First-principles data

Q: What does GGA-PBEsol give for trigonal AuCu2In3 (#164)?
A: The volume per atom is 19.4 Å^3/atom.

Task: estimate the mBJ result for monoclinic PZT 50/50 (#8).
Answer: electron band mass 1.18 mₑ

Q: What does GGA-PBEsol give for orthorhombic MgZn2S3 (#25) (remark: doubtful: it includes the strain energy of another functional's geometry)?
A: The formation energy is -1.00 eV atom⁻¹.

Q: What does RPBE give for orthorhombic SrNbO3 (#74) (at 5 gigapascals)?
A: The DOS within ~0.2 eV of E_F is 0.254 states/eV per atom.